Within r2SCAN, the indium gallium antimonide In2GaSb3 [Imm2, no. 44] is found to have a shear modulus (VRH average) of 25.44 GPa, an E_Hill of 64.42 GPa, a Poisson's ratio (Hill) of 0.266, a Vickers hardness (empirical model) of 3.841 GPa, a polycrystalline longitudinal sound velocity of 3.784 km/s and a vt (polycrystal) of 2.136 km/s.